First-principles data

1. wurtzite ZnTe, neutral V_Zn, in-plane strain: +1% biaxial, plane: (0001), cell size: 36 atoms, μ_Zn at the Zn-rich limit: SevenNet-0 (machine-learned potential) defect formation energy 1.6 eV
2. In5GaN6 (P3m1, #156), neutral V_N (site 2 of 6), 36-atom cell, chemical potentials of the pure elements: PBE defect formation energy 1.3 eV
3. ordered Ge0.8Si0.2 (Imma, #74), neutral Si_Ge (site 4 of 4), Si-rich limit, 30-atom supercell: RPBE (remark: doubtful: it includes the strain energy of another functional's geometry) defect formation energy -0.1 eV
4. ordered PtS0.5Se1.5 (P3m1, #156), neutral V_Se (site 1 of 3), 24-atom cell, chemical potentials of the pure elements: TPSS (remark: doubtful: it includes the strain energy of another functional's geometry) defect formation energy 1.7 eV
5. Ga3BAs4 (P-43m, #215), neutral H_i, 32-atom cell, chemical potentials of the pure elements: r2SCAN (remark: doubtful: it includes the strain energy of another functional's geometry) defect formation energy 0.7 eV
6. beta-NaFeO2-type MgSiN2, neutral V_N (site 1 of 2), 32-atom cell, chemical potentials of the pure elements: r²SCAN+rVV10 (remark: doubtful: it includes the strain energy of another functional's geometry) defect formation energy 6.0 eV
7. Ga3As2P (I-4m2, #119), neutral As_P, 30-atom cell, chemical potentials of the pure elements: LDA (remark: doubtful: it includes the strain energy of another functional's geometry) defect formation energy 0.1 eV
8. ZnO (P42/mnm), neutral O interstitial, under +3% of biaxial strain in the (001) plane, 32-atom cell, O-rich: SevenNet-0 (machine-learned potential) defect formation energy 1.5 eV
9. chalcopyrite CuInSe2, neutral In_Cu, 32-atom cell, chemical potentials of the pure elements: PET-MAD-S 1.6 (machine-learned potential) defect formation energy 0.9 eV
10. TaCuAl (Amm2, #38), neutral V_Ta (next to 5 Al, 7 Cu and 4 Ta), 36-atom cell, chemical potentials of the pure elements: MACE-MPA-0 (machine-learned potential) defect formation energy 2.8 eV
11. ScGa2AlO6 (R3, #146), neutral Al_Sc, 40-atom cell, chemical potentials of the pure elements: vdW-DF-cx (remark: doubtful: it includes the strain energy of another functional's geometry) defect formation energy 1.7 eV
12. CuCrS2 (R3m, #160), neutral Cu_Cr, 28-atom cell, chemical potentials of the pure elements: LDA (remark: doubtful: it includes the strain energy of another functional's geometry) defect formation energy 1.3 eV